| Compound | Case | Theory | Remark | Valence-band splitting Δ<sub>v</sub>(K) between the two highest bands [meV] | ⟨φ⟩_top − ⟨φ⟩_bottom (layer averages of the electrostatic potential at the atoms) [mV] |
|---|---|---|---|---|---|
| R-type WS<sub>2</sub> homobilayer with AbA BcB stacking | under a vertical pressure of 0.5 GPa, sites lettered from the bottom, anions in capitals | HSE06 on r2SCAN+rVV10 geometries | not checked against measurements | 62 | -54.7 |